Calculated properties

Compound  System  Theory  Remark  Result
gaseous Ir(acac)(chd)  name: (acetylacetonato)(1,3-cyclohexadiene)iridium  r²SCAN-D4//ωB97X-D3(BJ)  not checked against measurements  vertical ionization energy 6.98 eV; adiabatic ionization energy 6.78 eV; adiabatic electron affinity 0.29 eV; anion vertical detachment energy 0.44 eV
gaseous W(NH2)  name: amidotungsten  ωB97M-V//ωB97X-D3(BJ)  not checked against measurements; a ground state's spin is unsure  vertical ionization energy 6.98 eV; adiabatic ionization energy 6.98 eV; vertical electron affinity 0.41 eV; adiabatic electron affinity 0.52 eV
gaseous TeH(OEt)  name: ethoxohydridotellurium  CCSD(T)//ωB97X-D3(BJ)  not checked against measurements  vertical ionization energy 8.54 eV; adiabatic ionization energy 8.24 eV; adiabatic electron affinity 0.69 eV; anion vertical detachment energy 1.55 eV
gaseous Cu(dmap)  name: (1-dimethylamino-2-propoxo)copper  r²SCAN-D4//ωB97X-D3(BJ)  not checked against measurements; the double hybrid and the other functionals disagree  vertical ionization energy 6.87 eV
gaseous SiMeF2  name: difluoro(methyl)silicon  B2GP-PLYP-D3(BJ)//ωB97X-D3(BJ)  not checked against measurements  vertical ionization energy 8.96 eV; adiabatic ionization energy 7.64 eV; vertical electron affinity 0.86 eV; anion vertical detachment energy 2.11 eV
gaseous Ni(MeCp)(OH)  name: hydroxo(methylcyclopentadienyl)nickel  PBE0-D3(BJ)//ωB97X-D3(BJ)  not checked against measurements  vertical ionization energy 8.02 eV; adiabatic ionization energy 7.74 eV
gaseous IrF(CO)  name: carbonylfluoroiridium  CCSD(T)//ωB97X-D3(BJ)  not checked against measurements  vertical ionization energy 10.19 eV; adiabatic ionization energy 9.74 eV; vertical electron affinity 3.03 eV; adiabatic electron affinity 3.20 eV; anion vertical detachment energy 3.33 eV
gaseous NBr3  name: nitrogen tribromide  ωB97M-V//ωB97X-D3(BJ)  -  vertical ionization energy 9.68 eV
gaseous thd  name: the neutral radical of the 2,2,6,6-tetramethyl-3,5-heptanedionato ligand  PBE0-D3(BJ)//ωB97X-D3(BJ)  not checked against measurements  vertical ionization energy 8.86 eV; adiabatic ionization energy (the cation is rearranged) 6.10 eV; vertical electron affinity 2.27 eV; anion vertical detachment energy 3.07 eV
gaseous Si(OH)3(OEt)  name: ethoxytrihydroxysilane  r²SCAN-D4//ωB97X-D3(BJ)  not checked against measurements  vertical ionization energy 10.04 eV; adiabatic ionization energy 9.37 eV
gaseous GeMe2Br  name: bromodimethylgermanium  B2GP-PLYP-D3(BJ)//ωB97X-D3(BJ)  not checked against measurements  vertical ionization energy 7.86 eV; adiabatic ionization energy 6.83 eV; vertical electron affinity 1.24 eV; adiabatic electron affinity 2.07 eV; anion vertical detachment energy 2.67 eV
gaseous GeCl3(NCO)  name: trichloro(isocyanato)germane  PBE0-D3(BJ)//ωB97X-D3(BJ)  not checked against measurements  vertical ionization energy 11.25 eV; adiabatic ionization energy 10.89 eV; vertical electron affinity 0.63 eV; adiabatic electron affinity 1.99 eV; anion vertical detachment energy 3.68 eV
gaseous TaCl2I  name: dichloroiodotantalum  CCSD(T)//ωB97X-D3(BJ)  not checked against measurements; a ground state's spin is unsure  vertical ionization energy 7.41 eV; adiabatic ionization energy 7.29 eV; adiabatic electron affinity 1.60 eV
gaseous GeCp2  name: bis(cyclopentadienyl)germanium  PBE0-D3(BJ)//ωB97X-D3(BJ)  not checked against measurements  vertical ionization energy 7.74 eV; adiabatic ionization energy (the cation is in loosely held pieces) 7.23 eV; adiabatic electron affinity (the anion is rearranged) 0.23 eV; anion vertical detachment energy (the anion is rearranged) 1.29 eV
gaseous ReOF5  name: pentafluorooxorhenium  ωB97M-V//ωB97X-D3(BJ)  not checked against measurements  vertical ionization energy 14.55 eV; adiabatic ionization energy 12.89 eV; vertical electron affinity 4.30 eV; adiabatic electron affinity 4.68 eV; anion vertical detachment energy 5.15 eV
gaseous AuMe(N2)  name: (dinitrogen)(methyl)gold  ωB97M-V//ωB97X-D3(BJ)  not checked against measurements  vertical ionization energy 9.16 eV; adiabatic ionization energy 9.01 eV; adiabatic electron affinity 0.02 eV; anion vertical detachment energy 0.72 eV
gaseous IrH2Cl2  name: dichlorodihydridoiridium  r²SCAN-D4//ωB97X-D3(BJ)  not checked against measurements  vertical ionization energy 9.15 eV; adiabatic ionization energy 9.01 eV; vertical electron affinity 2.48 eV; adiabatic electron affinity 2.73 eV; anion vertical detachment energy 2.86 eV
gaseous Zr(MeCp)  name: (methylcyclopentadienyl)zirconium  ωB97M-V//ωB97X-D3(BJ)  not checked against measurements; a ground state's spin is unsure  vertical ionization energy 5.24 eV; adiabatic ionization energy 5.24 eV
gaseous CuCl(py)  name: chloro(pyridine)copper  B2GP-PLYP-D3(BJ)//ωB97X-D3(BJ)  not checked against measurements; the double hybrid and the other functionals disagree  vertical ionization energy 9.42 eV
gaseous SiH2Et2  name: diethylsilane  CCSD(T)//ωB97X-D3(BJ)  not checked against measurements  vertical ionization energy 10.37 eV; adiabatic ionization energy 9.39 eV
gaseous BrF5  name: bromine pentafluoride  PBE0-D3(BJ)//ωB97X-D3(BJ)  not checked against measurements  vertical ionization energy 13.37 eV; adiabatic ionization energy 12.84 eV; vertical electron affinity 1.44 eV; adiabatic electron affinity 3.81 eV; anion vertical detachment energy 5.62 eV
gaseous IrCp(C2H4)2  name: (cyclopentadienyl)bis(ethylene)iridium  r²SCAN-D4//ωB97X-D3(BJ)  not checked against measurements  vertical ionization energy 7.41 eV; adiabatic ionization energy 6.95 eV
gaseous TaCl3(OtBu)  name: (tert-butoxo)trichlorotantalum  PBE0-D3(BJ)//ωB97X-D3(BJ)  not checked against measurements  vertical ionization energy 7.01 eV; adiabatic ionization energy 6.15 eV; vertical electron affinity 0.76 eV; adiabatic electron affinity 1.34 eV; anion vertical detachment energy 2.17 eV
gaseous CF3CF=CHF  name: (Z)-1,2,3,3,3-pentafluoropropene  ωB97M-V//ωB97X-D3(BJ)  -  vertical ionization energy 10.95 eV; adiabatic ionization energy 10.42 eV
gaseous MoO(OMe)  name: methoxooxomolybdenum  r²SCAN-D4//ωB97X-D3(BJ)  not checked against measurements  vertical ionization energy 7.89 eV; adiabatic ionization energy 7.75 eV; vertical electron affinity 0.66 eV; adiabatic electron affinity 0.73 eV; anion vertical detachment energy 0.72 eV
gaseous Li(OH)  name: hydroxolithium  PBE0-D3(BJ)//ωB97X-D3(BJ)  not checked against measurements  vertical ionization energy 9.11 eV; adiabatic ionization energy 8.66 eV; vertical electron affinity 0.28 eV
gaseous W(NtBu)  name: (tert-butylimido)tungsten  CCSD(T)//ωB97X-D3(BJ)  not checked against measurements  vertical ionization energy 6.71 eV; adiabatic ionization energy 6.69 eV; vertical electron affinity 0.45 eV; adiabatic electron affinity 0.58 eV
gaseous Ir(allyl)(CO)3  name: (allyl)tricarbonyliridium  PBE0-D3(BJ)//ωB97X-D3(BJ)  not checked against measurements  vertical ionization energy 8.20 eV; adiabatic ionization energy 7.61 eV; adiabatic electron affinity (the anion is rearranged) 0.81 eV; anion vertical detachment energy (the anion is rearranged) 1.62 eV
gaseous Ti(NEtMe)4  name: tetrakis(ethylmethylamido)titanium  ωB97M-V//ωB97X-D3(BJ)  not checked against measurements  vertical ionization energy 7.33 eV; adiabatic ionization energy 6.68 eV; adiabatic electron affinity 0.60 eV; anion vertical detachment energy 1.13 eV
gaseous SnF2Cl2  name: dichlorodifluorotin  PBE0-D3(BJ)//ωB97X-D3(BJ)  not checked against measurements  vertical ionization energy 12.35 eV; adiabatic ionization energy 11.76 eV; vertical electron affinity 1.39 eV; adiabatic electron affinity 2.59 eV; anion vertical detachment energy 3.86 eV
gaseous LaCl2(OiPr)  name: dichloro(isopropoxo)lanthanum  B2GP-PLYP-D3(BJ)//ωB97X-D3(BJ)  not checked against measurements  vertical ionization energy 10.07 eV; adiabatic ionization energy 9.19 eV; vertical electron affinity 0.95 eV; adiabatic electron affinity 1.03 eV; anion vertical detachment energy 1.16 eV
gaseous CF2I  name: difluoroiodomethyl radical  ωB97M-V//ωB97X-D3(BJ)  not checked against measurements  vertical ionization energy 9.10 eV; vertical electron affinity 0.95 eV; adiabatic electron affinity 2.55 eV; anion vertical detachment energy 3.22 eV